Computed values

* Ag$_{2}$La$_{2}$Pt$_{15}$ (R$\bar{3}$m): r2SCAN absorptive part of the interband relative permittivity at 3 eV 16, absorptive part of the interband relative permittivity at 5 eV 6.4
* CaY3Mg4 (P4/mmm): r2SCAN absorptive part of the interband relative permittivity at 3 eV 8.5, absorptive part of the interband relative permittivity at 5 eV 4.3
* HfN$_{6}$Nb$_{3}$Sc$_{2}$ (C2/m): r2SCAN absorptive part of the interband relative permittivity at 3 eV 4.4, absorptive part of the interband relative permittivity at 5 eV 5.0
* hcp Hf (P63/mmc): r2SCAN absorptive part of the interband relative permittivity at 0.5 eV 5.8, absorptive part of the interband relative permittivity at 0.75 eV 28, absorptive part of the interband relative permittivity at 1 eV 46, absorptive part of the interband relative permittivity at 1.25 eV 29, absorptive part of the interband relative permittivity at 1.5 eV 24, absorptive part of the interband relative permittivity at 2 eV 26
* BaCa$_{2}$PdSr (P4/mmm): r2SCAN absorptive part of the interband relative permittivity at 3 eV 4.3, absorptive part of the interband relative permittivity at 5 eV 2.3
* GaMnSi (I4/mmm): r2SCAN absorptive part of the interband relative permittivity at 3 eV 15, absorptive part of the interband relative permittivity at 5 eV 21
* PdSc$_{2}$ (Fd$\bar{3}$m): r2SCAN absorptive part of the interband relative permittivity at 0.5 eV 68, absorptive part of the interband relative permittivity at 0.75 eV 44, absorptive part of the interband relative permittivity at 1 eV 38, absorptive part of the interband relative permittivity at 1.25 eV 25, absorptive part of the interband relative permittivity at 1.5 eV 22, absorptive part of the interband relative permittivity at 2 eV 19
* Nb$_{2}$Ru (P$\bar{3}$m1): r2SCAN absorptive part of the interband relative permittivity at 3 eV 23, absorptive part of the interband relative permittivity at 5 eV 16
* Co$_{2}$Cu (P$\bar{3}$m1): r2SCAN absorptive part of the interband relative permittivity at 0.5 eV 32, absorptive part of the interband relative permittivity at 0.75 eV 24, absorptive part of the interband relative permittivity at 1 eV 34, absorptive part of the interband relative permittivity at 1.25 eV 35, absorptive part of the interband relative permittivity at 1.5 eV 30, absorptive part of the interband relative permittivity at 2 eV 18
* BInZr$_{3}$ (Pm$\bar{3}$m): r2SCAN absorptive part of the interband relative permittivity at 0.5 eV 0.06, absorptive part of the interband relative permittivity at 0.75 eV 0.94, absorptive part of the interband relative permittivity at 1 eV 4.9, absorptive part of the interband relative permittivity at 1.25 eV 11, absorptive part of the interband relative permittivity at 1.5 eV 16, absorptive part of the interband relative permittivity at 2 eV 18
* LaScAu2Ga2 (P-3m1): r2SCAN absorptive part of the interband relative permittivity at 3 eV 9.6, absorptive part of the interband relative permittivity at 5 eV 9.9
* CaGa$_{5}$Ru (P4/mmm): r2SCAN absorptive part of the interband relative permittivity at 0.5 eV 41, absorptive part of the interband relative permittivity at 0.75 eV 40, absorptive part of the interband relative permittivity at 1 eV 30, absorptive part of the interband relative permittivity at 1.25 eV 30, absorptive part of the interband relative permittivity at 1.5 eV 31, absorptive part of the interband relative permittivity at 2 eV 25